Simulation summary

Q: What does r²SCAN give for Gd$_{3}$Ir$_{7}$B$_{2}$ (R$\bar{3}$m, #166)?
A: The bulk modulus is 220 GPa.

Task: estimate the r²SCAN+rVV10 result for PbTe$_{3}$ (P2$_{1}$/m, #11).
Answer: density ρ 6.86 g/cm³, E$_{compound}$ − E$_{competing}$ phases 99 meV per atom and energy of cohesion 2.80 eV/atom